{"formula": "CuZrVS4", "sg": "Imma", "xc": "r²SCAN", "plasma frequency [eV]": 1.14, "rms Fermi velocity [×10⁵ m/s]": 1.84, "resistivity times mean free path [×10⁻¹⁶ Ω m²]": 79.0, "lowest plasma frequency [eV]": 1.00, "highest plasma frequency [eV]": 1.24, "resistivity times mean free path along best axis [×10⁻¹⁶ Ω m²]": 63.9}
{"formula": "rock salt ScBi", "xc": "r²SCAN+rVV10", "plasma frequency [eV]": 2.57, "rms Fermi velocity [×10⁵ m/s]": 6.67, "resistivity times mean free path [×10⁻¹⁶ Ω m²]": 51.0}
{"formula": "LaHfSn3", "sg": "P63/mmc", "xc": "r²SCAN", "plasma frequency [eV]": 2.66, "rms Fermi velocity [×10⁵ m/s]": 5.37, "resistivity times mean free path [×10⁻¹⁶ Ω m²]": 40.2, "lowest plasma frequency [eV]": 2.65, "highest plasma frequency [eV]": 2.67, "resistivity times mean free path along best axis [×10⁻¹⁶ Ω m²]": 36.3}
{"formula": "LiRuGa2", "sg": "Fm-3m", "xc": "r²SCAN", "plasma frequency [eV]": 6.73, "rms Fermi velocity [×10⁵ m/s]": 7.77, "resistivity times mean free path [×10⁻¹⁶ Ω m²]": 8.76}
{"formula": "Sn6P2Se3S", "sg": "C2/m", "xc": "r²SCAN+rVV10", "plasma frequency [eV]": 4.17, "rms Fermi velocity [×10⁵ m/s]": 6.65, "resistivity times mean free path [×10⁻¹⁶ Ω m²]": 20.3, "lowest plasma frequency [eV]": 3.60, "highest plasma frequency [eV]": 4.43, "resistivity times mean free path along best axis [×10⁻¹⁶ Ω m²]": 18.2}
{"formula": "Ti4RhIr", "sg": "C2/m", "xc": "r²SCAN", "plasma frequency [eV]": 3.84, "rms Fermi velocity [×10⁵ m/s]": 4.64, "resistivity times mean free path [×10⁻¹⁶ Ω m²]": 15.6, "lowest plasma frequency [eV]": 3.15, "highest plasma frequency [eV]": 4.17, "resistivity times mean free path along best axis [×10⁻¹⁶ Ω m²]": 13.3}
{"formula": "Ti3NbSn2", "sg": "P-3m1", "xc": "r²SCAN", "plasma frequency [eV]": 1.98, "rms Fermi velocity [×10⁵ m/s]": 2.25, "resistivity times mean free path [×10⁻¹⁶ Ω m²]": 30.3, "lowest plasma frequency [eV]": 1.82, "highest plasma frequency [eV]": 2.27, "resistivity times mean free path along best axis [×10⁻¹⁶ Ω m²]": 22.6}
{"formula": "Ti6PtGa5", "sg": "Immm", "xc": "r²SCAN", "plasma frequency [eV]": 2.02, "rms Fermi velocity [×10⁵ m/s]": 1.97, "resistivity times mean free path [×10⁻¹⁶ Ω m²]": 26.2, "lowest plasma frequency [eV]": 1.95, "highest plasma frequency [eV]": 2.12, "resistivity times mean free path along best axis [×10⁻¹⁶ Ω m²]": 24.1}
{"formula": "BaIrCuGa", "sg": "R3m", "xc": "r²SCAN", "plasma frequency [eV]": 4.44, "rms Fermi velocity [×10⁵ m/s]": 5.77, "resistivity times mean free path [×10⁻¹⁶ Ω m²]": 15.6, "lowest plasma frequency [eV]": 2.27, "highest plasma frequency [eV]": 5.19, "resistivity times mean free path along best axis [×10⁻¹⁶ Ω m²]": 11.8}
{"formula": "YTh3P4", "sg": "Pm-3m", "xc": "r²SCAN", "plasma frequency [eV]": 5.05, "rms Fermi velocity [×10⁵ m/s]": 7.44, "resistivity times mean free path [×10⁻¹⁶ Ω m²]": 14.5}
{"formula": "Eu6CrSi2S14", "sg": "P3", "xc": "r²SCAN", "plasma frequency [eV]": 0.37, "rms Fermi velocity [×10⁵ m/s]": 0.35, "resistivity times mean free path [×10⁻¹⁶ Ω m²]": 143, "lowest plasma frequency [eV]": 0.36, "highest plasma frequency [eV]": 0.38, "resistivity times mean free path along best axis [×10⁻¹⁶ Ω m²]": 137}
{"formula": "Sr10Si6F", "sg": "I-42m", "xc": "r²SCAN", "plasma frequency [eV]": 1.34, "rms Fermi velocity [×10⁵ m/s]": 2.28, "resistivity times mean free path [×10⁻¹⁶ Ω m²]": 70.7, "lowest plasma frequency [eV]": 0.44, "highest plasma frequency [eV]": 1.61, "resistivity times mean free path along best axis [×10⁻¹⁶ Ω m²]": 49.3}
{"formula": "NiCo2Te4", "sg": "C2/m", "xc": "r²SCAN", "plasma frequency [eV]": 2.69, "rms Fermi velocity [×10⁵ m/s]": 3.88, "resistivity times mean free path [×10⁻¹⁶ Ω m²]": 28.3, "lowest plasma frequency [eV]": 1.99, "highest plasma frequency [eV]": 3.39, "resistivity times mean free path along best axis [×10⁻¹⁶ Ω m²]": 18.6}
{"formula": "La2RhAgBi4", "sg": "P-4m2", "xc": "r²SCAN+rVV10", "plasma frequency [eV]": 3.60, "rms Fermi velocity [×10⁵ m/s]": 4.87, "resistivity times mean free path [×10⁻¹⁶ Ω m²]": 20.3, "lowest plasma frequency [eV]": 2.14, "highest plasma frequency [eV]": 4.14, "resistivity times mean free path along best axis [×10⁻¹⁶ Ω m²]": 15.5}
{"formula": "Sr2Pt3SnGe4", "sg": "P-4m2", "xc": "r²SCAN", "plasma frequency [eV]": 4.31, "rms Fermi velocity [×10⁵ m/s]": 6.34, "resistivity times mean free path [×10⁻¹⁶ Ω m²]": 18.2, "lowest plasma frequency [eV]": 2.57, "highest plasma frequency [eV]": 4.96, "resistivity times mean free path along best axis [×10⁻¹⁶ Ω m²]": 14.2}
{"formula": "La3Mg4Zn4", "sg": "Immm", "xc": "r²SCAN", "plasma frequency [eV]": 2.45, "rms Fermi velocity [×10⁵ m/s]": 2.71, "resistivity times mean free path [×10⁻¹⁶ Ω m²]": 24.1, "lowest plasma frequency [eV]": 1.81, "highest plasma frequency [eV]": 2.98, "resistivity times mean free path along best axis [×10⁻¹⁶ Ω m²]": 17.4}
{"formula": "ScMnPt2", "sg": "Pmmm", "xc": "r²SCAN", "plasma frequency [eV]": 5.31, "rms Fermi velocity [×10⁵ m/s]": 7.18, "resistivity times mean free path [×10⁻¹⁶ Ω m²]": 13.3, "lowest plasma frequency [eV]": 3.17, "highest plasma frequency [eV]": 6.18, "resistivity times mean free path along best axis [×10⁻¹⁶ Ω m²]": 9.98}
{"formula": "Tm2CdGe2", "sg": "P4/mbm", "xc": "r²SCAN", "plasma frequency [eV]": 3.12, "rms Fermi velocity [×10⁵ m/s]": 5.53, "resistivity times mean free path [×10⁻¹⁶ Ω m²]": 29.4, "lowest plasma frequency [eV]": 2.85, "highest plasma frequency [eV]": 3.60, "resistivity times mean free path along best axis [×10⁻¹⁶ Ω m²]": 20.5}
{"formula": "Y2Pt3GaAl4", "sg": "P-4m2", "xc": "r²SCAN", "plasma frequency [eV]": 4.86, "rms Fermi velocity [×10⁵ m/s]": 5.29, "resistivity times mean free path [×10⁻¹⁶ Ω m²]": 12.2, "lowest plasma frequency [eV]": 3.02, "highest plasma frequency [eV]": 5.55, "resistivity times mean free path along best axis [×10⁻¹⁶ Ω m²]": 9.38}
{"formula": "SrScP", "sg": "P4/nmm", "xc": "r²SCAN+rVV10", "plasma frequency [eV]": 1.38, "rms Fermi velocity [×10⁵ m/s]": 2.29, "resistivity times mean free path [×10⁻¹⁶ Ω m²]": 64.6, "lowest plasma frequency [eV]": 0.66, "highest plasma frequency [eV]": 1.63, "resistivity times mean free path along best axis [×10⁻¹⁶ Ω m²]": 47.6}
{"formula": "LaTcRhSi2", "sg": "I-4m2", "xc": "r²SCAN", "plasma frequency [eV]": 3.59, "rms Fermi velocity [×10⁵ m/s]": 4.47, "resistivity times mean free path [×10⁻¹⁶ Ω m²]": 17.9, "lowest plasma frequency [eV]": 2.83, "highest plasma frequency [eV]": 4.76, "resistivity times mean free path along best axis [×10⁻¹⁶ Ω m²]": 10.7}
{"formula": "TiZn4", "sg": "Imma", "xc": "r²SCAN", "plasma frequency [eV]": 3.72, "rms Fermi velocity [×10⁵ m/s]": 3.77, "resistivity times mean free path [×10⁻¹⁶ Ω m²]": 15.7, "lowest plasma frequency [eV]": 3.48, "highest plasma frequency [eV]": 4.13, "resistivity times mean free path along best axis [×10⁻¹⁶ Ω m²]": 14.4}
{"formula": "Mg4NiSn", "sg": "Immm", "xc": "r²SCAN", "plasma frequency [eV]": 3.13, "rms Fermi velocity [×10⁵ m/s]": 5.62, "resistivity times mean free path [×10⁻¹⁶ Ω m²]": 30.0, "lowest plasma frequency [eV]": 2.76, "highest plasma frequency [eV]": 3.62, "resistivity times mean free path along best axis [×10⁻¹⁶ Ω m²]": 25.4}
{"formula": "Sc4ZrIr5", "sg": "P4/mmm", "xc": "r²SCAN", "plasma frequency [eV]": 4.96, "rms Fermi velocity [×10⁵ m/s]": 6.69, "resistivity times mean free path [×10⁻¹⁶ Ω m²]": 14.8, "lowest plasma frequency [eV]": 3.54, "highest plasma frequency [eV]": 6.99, "resistivity times mean free path along best axis [×10⁻¹⁶ Ω m²]": 7.91}